Calculated properties

Crystal	Space group	Functional	Result
Y12Ni6Au	Im-3	r2SCAN meta-GGA	Y 4d orbital occupancy per atom 2.1; occupied Y 4d band centre relative to E<sub>F</sub> -1.51 eV; Ni 3d orbital occupancy per atom 8.9; occupied Ni 3d band centre relative to E<sub>F</sub> -2.02 eV; Au 5d orbital occupancy per atom 9.6; occupied Au 5d band centre relative to E<sub>F</sub> -4.39 eV
Sr<sub>2</sub>CuFeO<sub>6</sub>	P4/mmm	r2SCAN+U	Cu 3d orbital occupancy per atom 8.9; occupied Cu 3d band centre relative to E<sub>F</sub> -4.43 eV; Fe 3d orbital occupancy per atom 5.6; occupied Fe 3d band centre relative to E<sub>F</sub> -5.66 eV; O 2p orbital occupancy per atom 5.0; occupied O 2p band centre relative to E<sub>F</sub> -2.24 eV
ZrTa2Se6	C2/m	r2SCAN+rVV10	Zr 4d orbital occupancy per atom 2.8; Ta 5d orbital occupancy per atom 3.8; Se 4p orbital occupancy per atom 4.4; occupied Se 4p band centre relative to E<sub>F</sub> -3.59 eV
Sr<sub>8</sub>SbAs<sub>5</sub>	I-4	r2SCAN+rVV10	As 4p orbital occupancy per atom 4.8; occupied As 4p band centre relative to E<sub>F</sub> -0.93 eV
C<sub>3</sub>H<sub>4</sub>N<sub>2</sub>OS	P2<sub>1</sub>/c	r2SCAN+rVV10	C 2p orbital occupancy per atom 2.3; carbon 2p band centre (filled states only, valence band top at zero) -5.54 eV; H 1s orbital occupancy per atom 0.5; hydrogen 1s band centre (filled states only, valence band top at zero) -6.33 eV; O 2p orbital occupancy per atom 4.6; oxygen 2p band centre (filled states only, valence band top at zero) -3.09 eV
C20H10La2O18	P-1	r2SCAN+rVV10	La 5d orbital occupancy per atom 1.1; lanthanum 5d band centre (filled states only, valence band top at zero) -3.97 eV; La 4f orbital occupancy per atom 0.2; lanthanum 4f band centre (filled states only, valence band top at zero) -2.62 eV; H 1s orbital occupancy per atom 0.5; hydrogen 1s band centre (filled states only, valence band top at zero) -6.34 eV
IrTeSe2	P1	r2SCAN meta-GGA	Se 4p orbital occupancy per atom 4.2; occupied Se 4p band centre relative to E<sub>F</sub> -4.14 eV
Zn(NH<sub>3</sub>)<sub>2</sub>Se<sub>4</sub>	P2<sub>1</sub>	r2SCAN+rVV10	Se 4p orbital occupancy per atom 4.2; selenium 4p band centre (filled states only, valence band top at zero) -2.36 eV
LaPu<sub>2</sub>I<sub>6</sub>	C2/m	r2SCAN+rVV10	I 5p orbital occupancy per atom 5.1; occupied I 5p band centre relative to E<sub>F</sub> -4.23 eV
InCrO3	Pnma	r2SCAN+U	O 2p orbital occupancy per atom 5.0; oxygen 2p band centre (filled states only, valence band top at zero) -3.30 eV
Y3Zn4Ga2	C2/m	r2SCAN meta-GGA	Y 4d orbital occupancy per atom 2.4; occupied Y 4d band centre relative to E<sub>F</sub> -2.05 eV; Zn 3d orbital occupancy per atom 9.9; occupied Zn 3d band centre relative to E<sub>F</sub> -7.38 eV; Ga 4s orbital occupancy per atom 1.3; occupied Ga 4s band centre relative to E<sub>F</sub> -6.61 eV
NbPd<sub>4</sub>Cu	C2/m	r2SCAN meta-GGA	Nb 4d orbital occupancy per atom 4.0; occupied Nb 4d band centre relative to E<sub>F</sub> -3.23 eV; Pd 4d orbital occupancy per atom 9.3; occupied Pd 4d band centre relative to E<sub>F</sub> -3.25 eV; Cu 3d orbital occupancy per atom 9.7; occupied Cu 3d band centre relative to E<sub>F</sub> -2.66 eV
Rb<sub>2</sub>BiPaO<sub>6</sub>	Fm-3m	r2SCAN meta-GGA	Pa 6d orbital occupancy per atom 1.7; protactinium 6d band centre (filled states only, valence band top at zero) -2.49 eV; Pa 5f orbital occupancy per atom 1.5; protactinium 5f band centre (filled states only, valence band top at zero) -1.47 eV; O 2p orbital occupancy per atom 4.8; oxygen 2p band centre (filled states only, valence band top at zero) -1.48 eV
Nb<sub>8</sub>Sn<sub>2</sub>Ge	C2/m	r2SCAN meta-GGA	Ge 4s orbital occupancy per atom 1.3; occupied Ge 4s band centre relative to E<sub>F</sub> -9.28 eV; Ge 4p orbital occupancy per atom 2.9; occupied Ge 4p band centre relative to E<sub>F</sub> -3.30 eV
Lu<sub>5</sub>Tl<sub>3</sub>	P6<sub>3</sub>/mcm	r2SCAN meta-GGA	Tl 6p orbital occupancy per atom 2.6; occupied Tl 6p band centre relative to E<sub>F</sub> -1.65 eV
CuIn<sub>2</sub>Se<sub>2</sub>S<sub>2</sub>	C2	r2SCAN+rVV10	Cu 3d orbital occupancy per atom 9.6; occupied Cu 3d band centre relative to E<sub>F</sub> -2.12 eV; In 5s orbital occupancy per atom 1.0; occupied In 5s band centre relative to E<sub>F</sub> -6.19 eV; In 5p orbital occupancy per atom 1.6; Se 4p orbital occupancy per atom 4.5
YCu<sub>3</sub>V<sub>4</sub>O<sub>12</sub>	C2/m	r2SCAN+U	Y 4d orbital occupancy per atom 1.1; occupied Y 4d band centre relative to E<sub>F</sub> -4.77 eV; Cu 3d orbital occupancy per atom 9.3; occupied Cu 3d band centre relative to E<sub>F</sub> -2.51 eV; V 3d orbital occupancy per atom 3.0; occupied V 3d band centre relative to E<sub>F</sub> -3.83 eV
SbBrO<sub>2</sub>F<sub>6</sub>	P2/c	r2SCAN+rVV10	Sb 5s orbital occupancy per atom 0.6; antimony 5s band centre (filled states only, valence band top at zero) -7.12 eV; Sb 5p orbital occupancy per atom 0.8; antimony 5p band centre (filled states only, valence band top at zero) -3.75 eV; Br 4p orbital occupancy per atom 2.7; bromine 4p band centre (filled states only, valence band top at zero) -4.91 eV
Tl<sub>2</sub>Hg<sub>3</sub>S<sub>4</sub>	C2/c	r2SCAN+rVV10	Tl 6s orbital occupancy per atom 1.8; thallium 6s band centre (filled states only, valence band top at zero) -4.09 eV; Tl 6p orbital occupancy per atom 1.2; Hg 5d orbital occupancy per atom 9.9; mercury 5d band centre (filled states only, valence band top at zero) -6.46 eV; S 3p orbital occupancy per atom 4.8
La<sub>3</sub>Au<sub>4</sub>Sn<sub>2</sub>	C2/m	r2SCAN meta-GGA	Sn 5s orbital occupancy per atom 1.4; occupied Sn 5s band centre relative to E<sub>F</sub> -7.48 eV; Sn 5p orbital occupancy per atom 3.1; occupied Sn 5p band centre relative to E<sub>F</sub> -2.31 eV
LiPtCl<sub>4</sub>	C2/c	r2SCAN+rVV10	Pt 5d orbital occupancy per atom 8.3; platinum 5d band centre (filled states only, valence band top at zero) -3.20 eV; Cl 3p orbital occupancy per atom 5.4; chlorine 3p band centre (filled states only, valence band top at zero) -3.07 eV
Mg<sub>2</sub>IrSn<sub>2</sub>	C2/m	r2SCAN meta-GGA	Ir 5d orbital occupancy per atom 8.5; occupied Ir 5d band centre relative to E<sub>F</sub> -2.63 eV; Sn 5s orbital occupancy per atom 1.6; occupied Sn 5s band centre relative to E<sub>F</sub> -7.64 eV; Sn 5p orbital occupancy per atom 3.2; occupied Sn 5p band centre relative to E<sub>F</sub> -3.12 eV
C<sub>14</sub>H<sub>10</sub>N<sub>2</sub>Se	C2/c	r2SCAN+rVV10	C 2p orbital occupancy per atom 2.8; carbon 2p band centre (filled states only, valence band top at zero) -4.60 eV; H 1s orbital occupancy per atom 0.7; hydrogen 1s band centre (filled states only, valence band top at zero) -5.68 eV; N 2p orbital occupancy per atom 3.4; nitrogen 2p band centre (filled states only, valence band top at zero) -3.48 eV
Rh2IrAl	I4/mmm	r2SCAN meta-GGA	Rh 4d orbital occupancy per atom 8.3; occupied Rh 4d band centre relative to E<sub>F</sub> -3.21 eV; Ir 5d orbital occupancy per atom 7.9; occupied Ir 5d band centre relative to E<sub>F</sub> -3.56 eV; Al 3p orbital occupancy per atom 2.1; occupied Al 3p band centre relative to E<sub>F</sub> -4.49 eV